Computed values

CsCrSe2 [R-3m, rhombohedral] by PET-OMat-S (machine-learned potential) (remark: without LO-TO splitting) -> highest-frequency Γ mode without LO–TO splitting 239 cm⁻¹